First-principles data

We ran PBE0@PBE on ordered Hf0.75Zr0.25O2 in P-4m2 (biaxially strained by +3% in the (110) plane) and found that its computed band gap is 6.93 eV.
When hexagonal Pd2Ge in P-62m (biaxially strained by +4.5% in the (10-10) plane) is calculated with WC, the computed band gap is 0.00 eV.
We ran DFT-PBEsol on Ag2CuAl2 in I4/mmm and found that its computed band gap is 0.00 eV.
When CuAu-I ordered In0.5Ga0.5As in P-4m2 is calculated with DFT-HSE06, the computed band gap is 0.39 eV. Experimentally, In0.5Ga0.5As (alloy, F-43m) has a band gap of 0.72 eV (polycrystal, 300 K, direct, n = 5e16 to 2.5e18 cm-3, photoconductivity).
We ran DFT-r2SCAN on Y3Au3Sb4 in I-43d (+2.4% biaxial strain parallel to (001), zero out-of-plane strain) and found that its computed band gap is 0.73 eV.
When ordered Sn0.25Ge0.75 in R3m (+2% biaxial strain parallel to (11-20), zero out-of-plane strain) is calculated with DFT-PBEsol, the computed band gap is 0.00 eV.
We ran DFT-PBEsol on LaGa3 in Pm-3m and found that its computed band gap is 0.00 eV.
When B3P2Sb in Cmc21 (in the unit cell of B3P2As) is calculated with DFT-HSE06, the computed band gap is 0.82 eV.
When CaCu5-type LaNi5 (biaxially strained by -1.6% in the (0001) plane) is calculated with WC, the computed band gap is 0.00 eV. Experiment gives unstrained LaNi5 (Haucke compound, P6/mmm) a band gap of 0 eV (a metal, no gap).
When Cr2GaC MAX phase (uniaxially strained by +3% along [1-100]) is calculated with r2SCAN+rVV10, the computed band gap is 0.00 eV. Experiment gives unstrained Cr2GaC (Cr2AlC type, P63/mmc) a band gap of 0 eV (a metal, no gap).
When YN in Fm-3m (in the unit cell of LuN) is calculated with MS2, the computed band gap is 0.20 eV. Measurements on unstrained YN (Fm-3m) find a band gap of 1.5 eV.
When α-CaF2 is calculated with GW (G0W0 from PBE), the computed band gap is 10.69 eV. As measured, it has a band gap of 12.0 eV (298 K).
When Sc6InN7 in R-3m (biaxially strained by +3% in the (0001) plane) is calculated with DFT-PBE, the computed band gap is 0.23 eV.
We ran DFT-HSE06 on a 2D form of YTeI (in the unit cell of BiTeI) and found that its computed band gap is 2.84 eV.
When ordered In0.5Ga0.5S in P-3m1 (+1.5% biaxial strain parallel to (0001), zero out-of-plane strain) is calculated with HSE06@PBE, the computed band gap is 1.52 eV.
When ordered W0.5Mo0.5 in Ama2 is calculated with DFT-r2SCAN, the computed band gap is 0.00 eV.